Computed values

Task: estimate the r2SCAN meta-GGA result for a nickel-on-indium substitution in TlSe-type InGaTe2 (I4/mcm, No. 140) (site fraction 1/8) (remark: doubtful: the cell's symmetry or starting geometry may have kept it from a lower structure).
Answer: energy of substitution 2.77 eV

Q: What does r2SCAN meta-GGA give for a nickel-on-silicon substitution in zincblende SiGe (site fraction 1/27) (remark: doubtful)?
A: The energy of substitution is 1.03 eV.

Task: estimate the r2SCAN+SOC result for a germanium-on-carbon substitution (site 2 of 2) in Hf4Ti2Al3C3 (C2/c, No. 15) (site fraction 1/6) (remark: doubtful: it includes the strain energy of another functional's geometry).
Answer: energy of substitution 3.53 eV

Q: What does r2SCAN meta-GGA give for a chlorine-on-tellurium substitution (site 2 of 4) in GeBi4Te7 (P-3m1, No. 164) (site fraction 1/21) (remark: doubtful: it includes the strain energy of another functional's geometry)?
A: The energy of substitution is -0.29 eV.